crystal & space group & theory & result \\
\hline
CoPt2Se6 & C2/m, No. 12 & r2SCAN+rVV10 & ΔEf -0.37 eV per atom \\
Mg6FeVO8 & Cmmm, No. 65 & DFT-r2SCAN & site-averaged Fe spin moment (incl. induced contributions) 3.88 Bohr magnetons; site-averaged V spin moment (incl. induced contributions) 2.94 Bohr magnetons \\